Calculated properties

PW91 run on orthorhombic ordered Ta0.5Nb0.5As0.5P0.5 (space group Imm2, #44) (remark: doubtful: it includes the strain energy of another functional's geometry) finished: formation energy = -0.78 eV/atom
DFT-PBE run on orthorhombic ordered Na0.5Li0.5SbSe2 (space group Pmm2, #25), SL with (m, n) = (3, 3) finished: formation energy = -0.61 eV/atom